GLLB-SC run on rhombohedral SnGe3Si2N8 [R-3m, no. 166] finished: electron band mass = 0.35 m0
TASK run on trigonal NaRbTa2S4 [P-3m1, no. 164] finished: electron band mass = 0.34 m0
r2SCAN+D3(BJ) run on monoclinic Ba2SiF8 [C2/m, no. 12] finished: electron band mass = 0.60 m0
r2SCAN+rVV10 run on AgSnGaF6 [P3] (remark: doubtful) finished: electron band mass = 1.28 m0
GGA-PBEsol run on trigonal RbKLiRhH6 [P3m1, no. 156] finished: electron band mass = 0.91 m0
r2SCAN meta-GGA run on rhombohedral CuGaC4P3N [R3m, no. 160] finished: electron band mass = 2.02 m0
r2SCAN meta-GGA run on Be3Hg2ZnTe6 [P3m1] finished: electron band mass = 0.12 m0
TASK run on trigonal TePI [P3m1, no. 156] (remark: doubtful) finished: electron band mass = 0.28 m0
r2SCAN meta-GGA run on kesterite Ag2ZnSiS4 finished: electron band mass = 0.22 m0
HSE06 hybrid DFT run on Ga4AlAs2Sb3 [Cm] finished: electron band mass = 0.06 m0
TM run on monoclinic BaAgAuSiSe4 [C2, no. 5] finished: electron band mass = 0.25 m0
TM run on K3VSe4 [I-43m] finished: electron band mass = 1.05 m0
MS2 run on GaAl2N3 [I-4m2], -3% biaxial strain in the (001) plane, other dimensions held finished: electron band mass = 0.37 m0
GGA-PBEsol run on BaSn2S3 [P-3m1] finished: electron band mass = 0.22 m0
DFT-LDA run on K4OCl2 [I4/mmm] finished: electron band mass = 0.42 m0
r2SCAN meta-GGA run on rhombohedral CsRbPdH2 [R3m, no. 160] finished: electron band mass = 0.77 m0
r2SCAN meta-GGA run on Sc4AlN5 [I4/m] (remark: doubtful) finished: electron band mass = 0.30 m0
r2SCAN+rVV10 run on orthorhombic PbZn3SeTe3 [Pmm2, no. 25] finished: electron band mass = 0.25 m0
GGA-PBEsol run on triclinic Cs3KH4O4 [P1, no. 1] (remark: doubtful: it relaxed to a cell whose proportions differ from the given one's by over 8%) finished: electron band mass = 0.37 m0
r2SCAN+D3(BJ) run on trigonal La2H2ClI3 [P3m1, no. 156] finished: electron band mass = 1.29 m0
r2SCAN meta-GGA run on orthorhombic YAl2GaN4 [Pmm2, no. 25] finished: electron band mass = 0.57 m0
GLLB-SC run on rhombohedral Tl2PbGeBr6 [R3, no. 146] finished: electron band mass = 0.47 m0
GGA-PBEsol run on tetragonal InGa2P2As [I-4m2, no. 119] finished: electron band mass = 0.06 m0
GGA-PBEsol run on orthorhombic Rb2NaAgTiSe4 [C222, no. 21] finished: electron band mass = 1.19 m0